Computed values

Calculations on SnNi4Ca2Sb3 [P-4m2, tetragonal] with r2SCAN yield an electronic DOS at the Fermi energy of 0.50 per eV per atom. With r2SCAN, we obtain for PdSc3 [Pnma, orthorhombic] an electronic DOS at the Fermi energy of 1.18 per eV per atom. Calculations on Zn3Ag2Pd [P4/mmm, tetragonal] with r2SCAN yield an electronic DOS at the Fermi energy of 0.29 per eV per atom. Calculations on Zn6La5Ba [Cmmm, orthorhombic] with r2SCAN yield an electronic DOS at the Fermi energy of 0.88 per eV per atom. With r2SCAN, we obtain for PtPd2Sc3 [P-3m1, trigonal] an electronic DOS at the Fermi energy of 0.61 per eV per atom. With r2SCAN, we obtain for CuCaF6 [R-3m, rhombohedral] an electronic DOS at the Fermi energy of 0.22 per eV per atom. With r2SCAN, we obtain for InScLa2 [I4/mmm, tetragonal] an electronic DOS at the Fermi energy of 0.98 per eV per atom. With r2SCAN, we obtain for WSc [P4/nmm, tetragonal] an electronic DOS at the Fermi energy of 0.72 per eV per atom.